DFT results

monoclinic Ga2O3, (100)-oriented surface, 18.2 Å film
functional: GGA-PBEsol
remark: doubtful: it includes the strain energy of another functional's geometry
surface energy per unit area: 0.67 J/m2

Zn2CdS3 (Cmc2_1)
functional: GGA-PBE
crystal density: 4.274 g/cm³
mean nearest-neighbour distance: 2.394 angstrom
unit-cell parameter a: 11.88 angstrom
b: 6.866 angstrom
c lattice constant: 6.464 angstrom
average distance from Cd to its 4 nearest neighbors: 2.565 angstrom

AgCuAl (Imm2)
functional: r²SCAN
unit-cell parameter a: 3.033 angstrom
b: 3.216 angstrom
c lattice constant: 8.806 angstrom
crystal density: 7.669 g/cm³
mean nearest-neighbour distance: 2.595 angstrom
minimum atomic pair distance r_min: 2.537 angstrom

GaAl3O6 (R3), cadmium incorporated on the gallium sublattice, 1 in 4
functional: GGA-PBEsol
unit-cell parameter a: 4.872 angstrom
c lattice constant: 13.20 angstrom
avg. dopant–NN distance (6 neighbors): 2.189 angstrom
relative change in volume per atom: 2.261 %